Crystal & Symmetry & Case & Functional & Remark & E$_{surf}$ [J/m^2] & experiment \\
\hline
monoclinic Tl$_2$Mn$_3$Te$_6$ & C2/m, No. 12 & (131) face & r²SCAN & - & 0.24 & - \\
hexagonal Ti$_5$CuSb$_3$ & P6$_3$/mcm, No. 193 & (11$\bar{2}$0) face & r²SCAN & - & 1.44 & - \\
beta-B2O3 & Cmc21 & (100) surface & r²SCAN & - & 0.81 & B2O3 (phase not stated): mean surface energy 0.096 J/m² (solid) \\
tetragonal ZrTi$_2$Ga$_4$ & I4/mmm, No. 139 & (001) face & r²SCAN & - & 1.69 & - \\
CaCu3Ga2 & P6/mmm & (21-31) surface & r²SCAN & - & 1.13 & - \\
monoclinic LaPO$_4$ & P2$_1$/c, No. 14 & (010) face & r²SCAN & - & 0.63 & - \\
tetragonal Hg$_3$BeSe$_4$ & I$\bar{4}$2m, No. 121 & (101) face & r²SCAN+rVV10 & - & 0.43 & - \\
rhombohedral Sc$_3$CrO$_6$ & R$\bar{3}$, No. 148 & (0001) face & r²SCAN & may be polar & 1.74 & - \\